First-principles data

crystal & symmetry & method & calculated band gap [eV] \\
\hline
RaS₃Zr & Pnma & DD-r²SCANH with spin-orbit coupling & 1.7 \\
Nb2WO8 & Pmn21 & HSE06 hybrid DFT & 3.4 \\
AgRbSe₂TeZr & Cmcm & HSE06 hybrid DFT & 0.4 \\
SrSnN2 & R-3m & HSE06 hybrid DFT & 2.2 \\